{"formula": "chalcopyrite copper indium sulfide", "case": "(110) face, 5.8 Å film", "xc": "GGA-PBEsol", "valence band maximum below the vacuum level [eV]": 5.21, "lab value": "CuInS2 (I-42d): ionisation energy 5.05 eV"}
{"formula": "In2PAs", "sg": "R3m", "case": "(11-20) surface, 6.3 Å film", "xc": "r²SCAN", "valence band maximum below the vacuum level [eV]": 5.25}
{"formula": "ordered W0.5Mo0.5O2", "sg": "Cm", "case": "sheet, 1 layer", "xc": "HSE06@PBE", "valence band maximum below the vacuum level [eV]": 6.91}
{"formula": "In3AsSb2", "sg": "Imm2", "case": "(010) surface, 20.3 Å film", "xc": "HSE", "valence band maximum below the vacuum level [eV]": 4.92}
{"formula": "In3Al2P4Sb", "sg": "Cm", "case": "(010) surface, 6.2 Å film", "xc": "GGA-PBE", "valence band maximum below the vacuum level [eV]": 5.31}
{"formula": "wurtzite zinc telluride", "sg": "P6_3mc", "case": "(10-10) face, 14.8 Å film", "xc": "HSE06@PBE", "valence band maximum below the vacuum level [eV]": 5.61, "lab value": "ZnTe (phase not stated): ionisation energy 5.76 eV (photothreshold)"}
{"formula": "sodium hexabromorhenate (Na2ReBr6)", "case": "sheet", "xc": "GGA-PBEsol", "valence band maximum below the vacuum level [eV]": 6.21}
{"formula": "Hf3SnS6Se2", "case": "sheet", "xc": "WC", "valence band maximum below the vacuum level [eV]": 6.18}
{"formula": "ordered GaTe0.5Se0.5", "sg": "P3m1", "case": "sheet, 3 layers", "xc": "PBE+D3", "remark": "doubtful", "valence band maximum below the vacuum level [eV]": 5.41}
{"formula": "TiPBr", "case": "sheet", "xc": "HSE", "remark": "doubtful", "valence band maximum below the vacuum level [eV]": 6.10}
{"formula": "Na3Cl2Br", "sg": "I4/mmm", "case": "(110) surface, 5.7 Å film", "xc": "r²SCAN", "valence band maximum below the vacuum level [eV]": 7.00}
{"formula": "ordered InTe0.5Se0.5", "sg": "R3m", "case": "sheet, 2 layers", "xc": "r2SCAN+D3(BJ)", "remark": "doubtful", "valence band maximum below the vacuum level [eV]": 5.83}